First-principles data

Calculations on V5C4N (#166) with PBEsol+DMFT yield a highest long-lived on-site d-electron moment in the paramagnetic (PM) phase of 0.243 μB, a maximum equal-time d-shell moment of 1.760 μB and a quasi-particle mass in units of the bare band mass of 1.268.
With PBEsol+DMFT, we obtain for vanadium diselenide (#160) (pressurized to 0.5 GPa) a highest long-lived on-site d-electron moment in the paramagnetic (PM) phase of 0.580 μB, a maximum equal-time d-shell moment of 1.871 μB and a quasi-particle mass in units of the bare band mass of 1.593.
Calculations on CrCu2GeSe4 (#121) (+3% (001) biaxial strain, out-of-plane dimension fixed) with PBEsol+DMFT yield a highest long-lived on-site d-electron moment in the paramagnetic (PM) phase of 4.389 μB and a maximum equal-time d-shell moment of 4.466 μB.
With PBEsol+DMFT, we obtain for MnZrGe (#139) a highest long-lived on-site d-electron moment in the paramagnetic (PM) phase of 2.029 μB and a maximum equal-time d-shell moment of 2.705 μB.
Calculations on Pt6MnCr (#123) with PBEsol+DMFT yield a highest long-lived on-site d-electron moment in the paramagnetic (PM) phase of 3.917 μB and a maximum equal-time d-shell moment of 4.027 μB.
Calculations on CrTi2HfC2N2 (Cm) (Cm order with 58% unlike pairs) with PBEsol+DMFT yield a highest long-lived on-site d-electron moment in the paramagnetic (PM) phase of 2.282 μB and a maximum equal-time d-shell moment of 2.709 μB.
With PBEsol+DMFT, we obtain for Au3Cr (#139) a highest long-lived on-site d-electron moment in the paramagnetic (PM) phase of 4.423 μB and a maximum equal-time d-shell moment of 4.494 μB.
With PBEsol+DMFT, we obtain for A15 AlMo3 (#223) (under uniaxial strain of -2% in the [111] direction) a highest long-lived on-site d-electron moment in the paramagnetic (PM) phase of 0.000 μB, a maximum equal-time d-shell moment of 1.754 μB and a quasi-particle mass in units of the bare band mass of 1.103.
Calculations on Co2MgSi (#225) with PBEsol+DMFT yield a highest long-lived on-site d-electron moment in the paramagnetic (PM) phase of 0.159 μB, a maximum equal-time d-shell moment of 1.307 μB and a quasi-particle mass in units of the bare band mass of 1.406.
Calculations on GaFeLa2C (#123) (at the lattice parameters of Sc2FeGaC) with PBEsol+DMFT yield a highest long-lived on-site d-electron moment in the paramagnetic (PM) phase of 0.436 μB, a maximum equal-time d-shell moment of 1.795 μB and a quasi-particle mass in units of the bare band mass of 1.349.
With PBEsol+DMFT, we obtain for CuSrCl4 (#140) (remark: doubtful: the run may have ended in a false, metastable or unconverged electronic or spin state) a highest long-lived on-site d-electron moment in the paramagnetic (PM) phase of 0.904 μB and a maximum equal-time d-shell moment of 0.955 μB.
Calculations on NiGeS3 (#162) with PBEsol+DMFT yield a highest long-lived on-site d-electron moment in the paramagnetic (PM) phase of 0.524 μB, a maximum equal-time d-shell moment of 1.195 μB and a quasi-particle mass in units of the bare band mass of 1.718.